First-principles data

pseudocubic Si3P4 (#215); WC; cell volume per atom 18.3 Å³ per atom
Pb2In2S3Po2 (#164), +2.4% biaxial strain in the (0001) plane; BEEF-vdW; cell volume per atom 31.1 Å³ per atom